Computed values

We ran r2SCAN meta-GGA on FeVNb [Amm2] and found that its d ln M/d ln V is 1.97 and its bulk modulus (K) is 177 GPa.